First-principles data

When SrPt2GeSb (#11) is calculated with DFT (r2SCAN), the occupation n_5s per Sb atom is 1.7, the normalized first moment of the occupied Sb 5s projected density of states about EF is -10.12 eV, the occupation n_5p per Sb atom is 3.6 and the normalized first moment of the occupied Sb 5p projected density of states about EF is -3.93 eV.